EtSH adsorbed on bare monoclinic HfO2(001), coverage 0.95 per nm², reacted: split into C2H5S (on Hf) and H (on O), 1 S-H bond opened / HSE06-D3//r2SCAN+rVV10 (remark: not checked against measurements; the surface is metastable, as it has a lower form; other products may be lower) / adsorption energy of the reacted state relative to the gas-phase molecule (negative if exothermic) -2.14 eV